DFT results

Formula	Symmetry	System	Method	Remark	Result
Ru(0001), with a quarter layer of O in hcp hollows (2×2)	-	C atom (in C3H9AlN; bonded to 3 H and N; one of 3 alike) of reacted AlH3(NMe3) (split into C3H11AlN (on O and Ru) and H (on Ru)), coverage 0.99 per nm²	r2SCAN on r2SCAN+rVV10 geometries	other products may be lower	Bader charge on C in the ground state 0.25 e; peak-to-peak variation of the initial-state carbon 1s shift among like atoms 0.18 eV
Mo3Al	Pm-3n	interstitial O	PBEsol + defect scattering theory	not checked against measurements	residual resistivity increase per at.% of defects, dilute limit 23.0 μΩ cm per at.%
surface reaction SiF_ads + H_ads → HF_ads + Si_ads on Ir(211)	-	-	harmonic transition-state theory on rev-vdW-DF2	this method missed its lab check on barriers	log10 of the site-normalized forward rate constant in s⁻¹ at unit coverages, 200 °C -9.9; log10 of the site-normalized forward rate constant in s⁻¹ at unit coverages, 300 °C -5.8; log10 of the site-normalized forward rate constant in s⁻¹ at unit coverages, 400 °C -2.9; log10 of the reverse reaction rate per site in s⁻¹ at unit coverages and 300 °C 11.2
reduced-density amorphous InGaZnO4 (ρ = 4.75 g cm⁻³)	-	O atom (bonded to 2 In and 1 Zn at 1.87 to 2.24 Å), quenched sample no. 8, free of defects	r2SCAN with semicore states	such values missed their lab check; a learned potential made the glass	C_Q (e²qQ/h) of ¹⁷O 4.48 MHz
β-Si3N4(0001) with 6.0 NH2 and 6.0 NH per nm²	-	reaction N-HfCl3* + N2H4 → N-HfCl2(NHNH2)* + HCl (co-reactant's ligand exchange; following N-H* + HfCl4 → N-HfCl3* + HCl; the grafted Hf is bonded to one N and three NH2 of the surface), 1.50 nm² cell	rev-vdW-DF2//r2SCAN+rVV10	r2SCAN+rVV10 missed its lab check on barriers; a higher saddle may lie on the way	barrier height with respect to an intermediate 1.09 eV; E_TS relative to separated reactants 0.45 eV; reverse activation energy from an intermediate 1.10 eV; maximum uphill energy along the full pathway through desorption, from any state to any later one 1.55 eV
the gas-phase dissociative electron attachment e⁻ + SnH(SiH3) → SnH + SiH3⁻	-	-	B2GP-PLYP-D3(BJ)//ωB97X-D3(BJ)	not checked against measurements	thermochemical onset at 0 K 0.95 eV
an antiparallel bilayer of ZrSe2 in AbC AcB stacking	-	under a vertical pressure of 2 GPa, sites lettered from the bottom, anions in capitals	HSE06-D3(BJ) on r2SCAN+rVV10 geometries	not checked against measurements	potential step (top vacuum minus bottom vacuum) 69.2 mV
baddeleyite (zirconium dioxide)	-	Sc_Zr–H_i, charge 0, C1 symmetry, local vibrational mode: the highest of 3, mainly a stretch of O-H	RPBE at r2SCAN's lattice	rough, as the stretch pulls hard on its neighbours	harmonic wavenumber 3343 cm-1
initially unpassivated platinum (111) surface with iodine adsorbed to an areal density of 11.2 atoms/nm²	-	removal of one surface atom as PtI4(g), 0.80 nm² surface cell	RPBE//r2SCAN+rVV10	not checked against measurements; a rebuilt layer, which a real surface needn't reach; an upper bound	lowest-energy removal cost among the sites examined, any ligands taken off the surface 0.49 eV
non-crystalline In-Zn oxide of metal composition In:Zn = 1:3	-	O atom (neighbours Zn at 1.88 Å (which has 3 O), Zn at 2.06 Å (4 O), Zn at 2.06 Å (4 O), In at 2.19 Å (6 O)), quenched sample no. 4, free of defects	r2SCAN ΔSCF	not checked against measurements; a learned potential made the glass	oxygen 1s core-level binding energy minus its mean value in the film without defects 0.17 eV
aluminum nitride	-	Y_Al–V_Al, spin magnetic moments of 2 and 3 μB in charge states +1 and 0, respectively, metastable in charge state 0	HISS	the same atoms are lower as another defect; a lower electronic state was found; such values missed their lab check	E_em for electron capture at q = +1 (vertical, if radiative) 1.48 eV; vertical photoionisation energy for electron release from charge state 0 4.07 eV; vertical transition energy for radiative hole capture, initial charge state 0 2.54 eV; vertical optical transition energy for hole ionization at q = +1 5.14 eV
amorphous SiBCN network in which 8% of the atoms are hydrogen (simulation cell Si28B24N54C8H10)	-	reaction B-N + H2 → B-H + H-N of one molecule with one B-N bond, attack on B bonded to 2 N and 1 C at one representative 1.49 Å bond, displacing N bonded to 1 B and 2 Si at 104° and 129° to the breaking bond	r2SCAN+rVV10	the glass is a bond-switching model; other bonds change too; this glass's gap and easiest reactions may be those of defects	ZPE correction to the barrier measured from the separated reactants (free gas and empty glass) 0.14 eV
Ag_5 cluster on α-cristobalite SiO2(101) with 4.9 single silanols per nm²	-	lowest-energy isomer identified, without surface reaction	PBEsol	the same calculation in r2SCAN+rVV10 missed its lab check; may include a change of the surface itself; the flat form isn't level	adatom detachment energy (one atom, final state an isolated adatom) 1.66 eV
the reaction Mo((CH3)3CN)2(N(CH3)2)2* → Mo((CH3)3CN)2(N(CH3)2)* + N(CH3)2* on Si-terminated tetragonal MoSi2(112)	-	-	harmonic transition-state theory on rev-vdW-DF2	this method missed its lab check on barriers; the saddle has no imaginary mode on a rigid slab; the barrier may be too low, as DFT didn't follow the whole path	log10 of the rate constant of the forward reaction in s⁻¹ at 200 °C 9.8; log10 of the rate constant of the forward reaction in s⁻¹ at 300 °C 10.4; log10 of the rate constant of the forward reaction in s⁻¹ at 400 °C 10.8; log10 of the reverse reaction rate per site in s⁻¹ at unit coverages and 300 °C -3.9; base-10 logarithm of the reactive sticking coefficient at 300 °C 0.0
gaseous HfMeF3	-	name: trifluoro(methyl)hafnium	ωB97M-V//ωB97X-D3(BJ)	-	carbon 2p content of the orbital vacated by vertical electron removal 71 %; hafnium 5d content of the orbital vacated by vertical electron removal 12 %; hafnium 6s content of the orbital vacated by vertical electron removal 5 %; hydrogen 1s content of the orbital vacated by vertical electron removal 4 %; RMS radius of the vertically ionized orbital 1.3 Å
interfacial Th in the Ir(111)/SiO2(0001) coincidence interface (crystalline SiO2, α-quartz structure, O-terminated)	-	one solute per 0.83 nm² of interface, lattice-matched at 13:4 surface cells with a 13.9° twist, mismatch strain of -0.4% and -0.4% taken up by SiO2	r²SCAN	not checked against measurements; an idealized interface, with no sites tried inside the SiO2; the partner has distorted	E_seg at the most favorable segregation site, relative to a substitutional site in bulk Ir (negative if bound) -8.01 eV